Calculations on the (100) surface of CrFe2Pd8 (C2/m) (13.2 Å film) with HSE06 hybrid DFT (remark: not the ground state; doubtful: it includes the strain energy of another functional's geometry) yield a surface energy of 1.6 J/m².

Calculations on the (100) surface of LuZnSn2 (P4/nmm) (8.5 Å film) with SevenNet-0 (machine-learned potential) yield a surface energy of 0.7 J/m².

Calculations on the (10-10) facet of AuIn (P6<sub>3</sub>/mmc) (14.9 Å thick) with DFT (PBEsol) yield a surface energy of 0.7 J/m².

Calculations on the (001) facet of Sc<sub>2</sub>SbSe (Pmmn) (20.7 Å thick) with DFT (PBEsol) yield a surface energy of 1.1 J/m².

With r2SCAN+rVV10+SOC, we obtain for the (11-20) facet of CaAuAs (P-6m2) (19.5 Å thick) (remark: doubtful: it includes the strain energy of another functional's geometry) a surface energy of 1.0 J/m².

Calculations on the (10-10) facet of Sc<sub>3</sub>RhNi<sub>2</sub>Sn<sub>3</sub> (P-62m) (12.6 Å thick) with PET-OMat-S (machine-learned potential) yield a surface energy of 1.4 J/m².

Calculations on the (11-20) surface of NiPtBi2 (P-3m1) (6.4 Å film) with r2SCAN meta-GGA yield a surface energy of 0.8 J/m².

With DFT (PBEsol), we obtain for the (100) ThCr2Si2-type TbFe₂Ge₂ surface (I4/mmm, tetragonal) (5.9 Å thick layer) a surface energy of 2.0 J/m².

With HSE06 hybrid DFT, we obtain for the (11-20) facet of In<sub>4</sub>AlN<sub>3</sub>P<sub>2</sub> (R3m) (7.3 Å thick) (remark: doubtful: it includes the strain energy of another functional's geometry) a surface energy of 0.4 J/m².

Calculations on the (100) facet of orthorhombic perovskite lutetium cobaltite (10.8 Å thick) with DFT (PBEsol) yield a surface energy of 1.7 J/m².

Calculations on the (110) facet of K<sub>3</sub>BP<sub>2</sub> (C2/c) (6.2 Å thick) with r2SCAN meta-GGA yield a surface energy of 0.3 J/m².

With HSE12s, we obtain for the (110) facet of NaCNS (Pnma) (9.6 Å thick) (remark: doubtful: it includes the strain energy of another functional's geometry) a surface energy of 0.2 J/m².

With SevenNet-0 (machine-learned potential), we obtain for the (110) facet of CoCuAl<sub>2</sub> (Fm-3m) (10.2 Å thick) a surface energy of 1.1 J/m².

Calculations on the (100) surface of K2HgSeTe (P21/m) (15.9 Å film) with MACE-MPA-0 (machine-learned potential) yield a surface energy of 0.1 J/m².

Calculations on the (110) facet of KNa<sub>2</sub>Sb (Fm-3m) (8.2 Å thick) with vdW-DF-cx (remark: doubtful: it includes the strain energy of another functional's geometry) yield a surface energy of 0.5 J/m².

Calculations on the (110) facet of Ta<sub>3</sub>VW<sub>2</sub> (P4/mmm) (6.8 Å thick) with r2SCAN meta-GGA yield a surface energy of 2.9 J/m².

With SG4, we obtain for the (010) facet of K<sub>2</sub>HgTe<sub>2</sub> (C2/m) (14.1 Å thick) (remark: doubtful: it includes the strain energy of another functional's geometry) a surface energy of 0.1 J/m².

With HISS+SOC, we obtain for the (001) facet of Zr<sub>2</sub>MoSi<sub>6</sub> (C222) (6.7 Å thick) (remark: doubtful: it includes the strain energy of another functional's geometry) a surface energy of 2.0 J/m².

Calculations on the (110) facet of AgAl<sub>3</sub> (P4/nmm) (10.2 Å thick) with mBEEF (remark: doubtful: it includes the strain energy of another functional's geometry) yield a surface energy of 1.0 J/m².

Calculations on the (001) surface of ScGaO3 (C2/c) (10.6 Å film) with DFT (PBEsol) yield a surface energy of 1.3 J/m².

Calculations on the (11-20) facet of Y<sub>4</sub>ZnC<sub>2</sub>Bi (P-6m2) (9.1 Å thick) with r2SCAN+SOC (remark: doubtful: it includes the strain energy of another functional's geometry) yield a surface energy of 0.9 J/m².

With r2SCAN+D3(BJ)-ATM, we obtain for the (11-20) facet of Nb<sub>2</sub>GaC (niobium gallium carbide) (R-3m) (7.8 Å thick) (remark: doubtful: it includes the strain energy of another functional's geometry) a surface energy of 2.7 J/m².

Calculations on the (010) facet of Hf<sub>2</sub>N<sub>2</sub>O (P2<sub>1</sub>/m) (3.4 Å thick) with HSE06 hybrid DFT yield a surface energy of 1.4 J/m².

With SG4, we obtain for the (001) facet of Nb<sub>2</sub>W (I4/mmm) (19.4 Å thick) a surface energy of 2.9 J/m².